DFT results

1. CaMnSe2 [No. 166]: derived from the RPA on the spins' coupling (on r2SCAN+U's orbitals) (remark: too small to rank the orders) RPA energy of the ferromagnetic state relative to the most stable antiparallel order 1 meV per magnetic atom